potassium scandium thallium chloride K₂ScTlCl₆ (R3), R3 order with 30% unlike pairs; r2SCAN; energy relative to the R3 order with 100% unlike pairs: -2.965 meV/atom
potassium scandium bismuth oxide KScBi₂O₆ (R3), R3 order with 25% unlike pairs; r2SCAN; energy relative to the R3 order with 100% unlike pairs: -39.92 meV/atom
potassium yttrium indium chloride KYIn₂Cl₆ (R3), R3 order with 60% unlike pairs; WC (remark: doubtful: it includes the strain energy of another functional's geometry); energy relative to the R3 order with 100% unlike pairs: 2.390 meV/atom
lithium scandium bismuth oxide LiSc₂BiO₆ (R3), R3 order with 25% unlike pairs; HSE06; energy relative to the R3 order with 100% unlike pairs: -12.53 meV/atom
iron bismuth lead oxide FeBi₂PbO₆ (R3), R3 order with 42% unlike pairs; PBEsol (remark: doubtful: the cells may be in different spin or electronic states, so their differences needn't come from the stated change); energy relative to the R3 order with 100% unlike pairs: -47.02 meV/atom
Na2MgHgF6 (R3), R3 order with 77% unlike pairs; HSE06; energy relative to the R3 order with 100% unlike pairs: -0.557 meV/atom
lithium sodium lead chloride LiNaPb₂Cl₆ (R3), R3 order with 25% unlike pairs; HSE06; energy relative to the R3 order with 100% unlike pairs: 15.47 meV/atom
Mg2ScWO6 (R3), R3 order with 75% unlike pairs; PET-OMat-S (machine-learned potential); energy relative to the R3 order with 100% unlike pairs: 7.392 meV/atom
sodium lutetium niobium oxide NaLu₂NbO₆ (R3), R3 order with 12% unlike pairs; PBEsol; energy relative to the R3 order with 100% unlike pairs: 124.7 meV/atom
yttrium chromium aluminum oxide YCr₂AlO₆ (R3), R3 order with 12% unlike pairs; PET-OMat-S+D3(BJ) (machine-learned potential) (remark: not the ground state); energy relative to the R3 order with 100% unlike pairs: -1.744 meV/atom
magnesium lanthanum bismuth oxide Mg₂LaBiO₆ (R3), R3 order with 62% unlike pairs; HSE12s (remark: doubtful: it includes the strain energy of another functional's geometry); energy relative to the R3 order with 100% unlike pairs: 81.20 meV/atom
NaBi2TaO6 (R3), R3 order with 46% unlike pairs; r²SCAN-L (remark: doubtful: it includes the strain energy of another functional's geometry); energy relative to the R3 order with 100% unlike pairs: 39.82 meV/atom
zinc aluminum tin oxide ZnAl₂SnO₆ (R3), R3 order with 46% unlike pairs; PBEsol; energy relative to the R3 order with 100% unlike pairs: -20.13 meV/atom
palladium cobalt rhodium oxide PdCo₂RhO₆ (R3), R3 order with 75% unlike pairs; CHGNet 0.3.0 (machine-learned potential); energy relative to the R3 order with 100% unlike pairs: 7.042 meV/atom